First-principles data

Within r²SCANh, half-Heusler YPtSb is found to have a formation enthalpy of -1.44 eV/atom.